Simulation summary

Formula & Case & Functional & Remark & Co-adsorption energy of both molecules before reaction (negative if bound) [eV] \\
\hline
α-cristobalite SiO2(101) with 4.9 single silanols per nm² & etch step (*O)SiF3 + HCl(g) + NH3(g) → *OH + NH3(g) + SiClF3(g) (HCl breaking the last Si-O back bond, with NH3 as the proton's relay; once the site has reacted with 2 HF), 1.63 nm² cell & HSE06-D3(BJ)//r2SCAN+rVV10 with a ωB97M-V cluster correction & not checked against measurements; a proton is already shared or passed in the adsorbed state & -1.87 \\